DFT results

added Ir atom in a-SiOCN (11% H), Fermi level at mid-gap; r²SCAN+rVV10 on r²SCAN geometries (remark: not checked against measurements; the glass is a bond-switching model); most stable charge state: 0.00 e
single Fe atom inserted into an amorphous SiCN:H network with 39 at.% H, Fermi level at mid-gap; HSE06 on r²SCAN geometries (remark: not checked against measurements; the glass is a bond-switching model); most stable charge state: 0.00 e
low-density amorphous SiO$_2$ with a single Ga interstitial, Fermi level at mid-gap; r²SCAN+rVV10 on r²SCAN geometries (remark: not checked against measurements; the glass is a bond-switching model); most stable charge state: 1 e
silicon carbide [P6$_3$mc, No. 186], Si-site Ni at the C core of the vacancy-type Frank partial dislocation, 4H polytype, Burgers vector 1/4[0001], line along ⟨11-20⟩, fault plane (0001), lowest core structure found, one defect per 12.3 Å of line; HSE06 on r²SCAN geometries (remark: not checked against measurements; an electronic state is unsure); most stable charge state (at the core, Fermi level at mid-gap): 0.00 e; most stable charge state (in the bulk, Fermi level at mid-gap): -1 e; transition level above the bulk valence band (+2/+1, at the core): 0.82 eV; transition level above the bulk valence band (+1/0, at the core): 1.09 eV; transition level above the bulk valence band (+1/0, in the bulk): 0.41 eV; transition level above the bulk valence band (0/-1, in the bulk): 0.82 eV
added yttrium atom in amorphous SiO$_2$ with OH/Si = 1/6, Fermi level at mid-gap; DD-PBE0 on r²SCAN geometries (remark: not checked against measurements; the glass is a bond-switching model); most stable charge state: 1 e
an extra W atom in amorphous Si2N2O, Fermi level at mid-gap; r2SCAN meta-GGA (remark: not checked against measurements; a learned potential made the glass; no lower charge was tried; the guest binds to a flaw of the glass in some cells); most stable charge state: 0.00 e
added Sb atom in a-SiBCN (8% H), Fermi level at mid-gap; r2SCAN meta-GGA (remark: not checked against measurements; the glass is a bond-switching model; the guest binds to a flaw of the glass in some cells; an electronic state is unsure); most stable charge state: 0.00 e
extra Mn atom in OSG (SiCOH) with a methyl group on every Si, Fermi level at mid-gap; HSE06 on r²SCAN geometries (remark: not checked against measurements; the glass is a bond-switching model; a higher charge may be more stable; no lower charge was tried); most stable charge state: 1 e
boron nitride [F-43m, No. 216], N vacancy at the undissociated screw dislocation, Burgers vector 1/2⟨110⟩, line along ⟨110⟩, lowest core structure found, one defect per 10.2 Å of line; HSE06 on r²SCAN geometries (remark: not checked against measurements); most stable charge state (at the core, Fermi level at mid-gap): 1 e; most stable charge state (in the bulk, Fermi level at mid-gap): 1 e; transition level above the bulk valence band (+1/0, at the core): 3.35 eV; transition level above the bulk valence band (0/-1, at the core): 3.50 eV; transition level above the bulk valence band (+3/+2, in the bulk): 0.47 eV; transition level above the bulk valence band (+2/+1, in the bulk): 0.64 eV
added Co atom in a-Ta$_2$O$_5$, Fermi level at mid-gap; HSE06 on r²SCAN geometries (remark: not checked against measurements; a learned potential made the glass); most stable charge state: 2 e
extra Pt atom in organosilicate glass (SiCOH), CH$_2$ bridge fraction 25%, Fermi level at mid-gap; DD-PBE0 on r²SCAN geometries (remark: not checked against measurements; the glass is a bond-switching model); most stable charge state: 0.00 e